Computed values

orthorhombic PbSi2O5 (Pmn21)
functional: r2SCAN+rVV10
theoretical bandgap energy: 4.38 eV

TlAlSi2P4 (P-42m)
functional: HSE06
theoretical bandgap energy: 1.34 eV